Simulation summary

| Formula | Symmetry | System | Method | Electronic DOS in a window of about ±0.4 eV centered on the Fermi energy [states/eV per atom] |
|---|---|---|---|---|
| WC-type molybdenum mononitride | - | Zn substituting for Mo, x_Zn = 3.7% | r2SCAN | 0.522 |
| TaNbGe4 | C2/m | neutral Ge vacancy (next to 5 Ge, 3 Nb and 2 Ta), 48-atom cell | PBEsol | 0.392 |
| WMo$_{2}$CrC$_{4}$ | Imm2, orthorhombic | - | PBEsol | 0.259 |
| Ta5MoCo4 | P4/mmm | - | BEEF-vdW | 1.139 |